We ran PBEsol on neutral interstitial In in In3Al2NP4 (No. 8) (30-atom cell, from the pure elements) and found that its defect formation energy is 3.06 eV.

When a neutral Al vacancy in Al2AsSb (R-3m) (28-atom cell, from the pure elements) is calculated with r2SCAN+SOC (remark: doubtful: it includes the strain energy of another functional's geometry), the defect formation energy is 0.32 eV.

When a neutral In-site vacancy (8-fold site) in Y3ScIn4 (No. 123) (32-atom cell) is calculated with PBEsol, the density of states within about 0.4 eV of the Fermi energy is 0.677 states/eV per atom.

We ran r2SCAN on HfTiVSi2Ge (No. 59) and found that its V/N is 15.3 Å³/atom.

We ran PET-MAD-S 1.6 (machine-learned potential) on Cu6V2S4TeSe3 (No. 8) and found that its polycrystalline shear wave velocity is 2.226 km/s and its θD^el is 266.3 K.

We ran TM on substitutional Cr on the Fe site in PdFeCl4 (No. 82) (1 in 4) and found that its energy of substitution is 0.05 eV.

We ran WC on a neutral Al-site vacancy in La2FeAlO6 (No. 87) (40-atom cell, from the pure elements) (remark: not the ground state; doubtful: it includes the strain energy of another functional's geometry) and found that its defect formation energy is 6.77 eV.

We ran r2SCAN on a neutral Sb vacancy (site 1 of 3) in In4AsSb3 (P3m1) (32-atom cell) and found that its average outward displacement of the defect's nearest neighbors is -0.174 Å and its displacement d_max of the most displaced host atom is 0.490 Å.

We ran PBEsol on a thin film exposing the (010) face of WIrCo2 (about 9 Å thick ({10-10} on the underlying hexagonal axes)) and found that its a-axis lattice constant is 4.151 Å, its cell parameter along the b axis is 5.288 Å, its mean NN distance is 2.477 Å and its vertical distance between the top and bottom atoms is 7.261 Å.

When NbWO5 (P4/nmm) is calculated with PBEsol, the ΔHf is -2.34 eV atom⁻¹.

We ran r2SCAN+SOC on the ZrTi2Nb6(010) surface (No. 12) (9.2 Å film) and found that its calculated VBM–CBM gap is 0.00 eV.

We ran PET-OMat-S (machine-learned potential) on inverse Heusler Fe2CoAl and found that its V/N is 11.5 Å³/atom.

When Hg substituting for In in Pt7In (Fm-3m) (1 in 4) is calculated with vdW-DF-cx (remark: doubtful: it includes the strain energy of another functional's geometry), the energy of substitution is 1.39 eV.

We ran r2SCAN+rVV10+SOC on a sheet of WSTe (R3m) (2 layers) and found that its directionally averaged hole effective mass (harmonic mean) is 0.502 mₑ.

When Ru2NiAg (No. 65) is calculated with rev-vdW-DF2, the density of states within about 0.4 eV of the Fermi energy is 1.445 states/eV per atom.

When the TaMoN2(10-10) surface (No. 164) (12.4 Å film) is calculated with PBEsol, the density of states within about 0.2 eV of the Fermi energy is 0.434 states/eV per atom.